First-principles data

tetragonal Mg5 S4 Se1 (I4/mmm, no. 139) | SG4 (remark: without LO-TO splitting) | highest optical phonon frequency at Γ: 349 1/cm